subsurface interstitial O under the Al-terminated γ-TiAl(110) surface, indices of the four-atom cell, the most weakly bound atom of an adsorbed layer of 10.2 O atoms/nm² (7 per cell), with the others left on the surface, most stable site up to 2.15 Å deep
functional: BEEF-vdW on rescaled rev-vdW-DF2 geometries
remark: the same calculation in rev-vdW-DF2 missed its lab check on pure metals; metastable, as a structure with another adatom moved lies lower
energy referenced to oxygen adsorbed on the surface: 0.24 eV

non-crystalline In-Zn oxide of metal composition In:Zn = 2:1, In atom (bonded to 6 O at 2.11 to 2.25 Å), quenched, defect-free, sample ID 7
functional: r²SCAN with semicore states
remark: such values missed their lab check, which had only other elements; a learned potential made the glass
¹¹⁵In NQCC (C_Q): 124 MHz